Calculated properties

clean W(110) vs. a-Si₃N₄ bearing 4.3 NH₂/nm² and 4.3 NH/nm², initial uptake of bis(cyclopentadienyl)dihydridomolybdenum after the inhibitor aniline (100 Pa; a full layer wherever it stays), precursor supplied at 10 Pa | transition-state theory on r²SCAN+rVV10 (no better than guessing on published processes) (remark: this method missed its lab check on sticking probabilities; first steps on ideal surfaces, not a film's selectivity; one patch of a glass that a learned potential made; the limits are for a further step that takes 1 s or no time; the slab has a lower form; this approach missed its lab check on selectivity; uptake on W(110) may be too high) | lower limit of the common logarithm of the W(110)-to-Si₃N₄ uptake-rate ratio at 350 °C: 14.5 | upper limit of the log10 uptake-rate ratio W(110)/Si₃N₄ at 350 °C: 16.6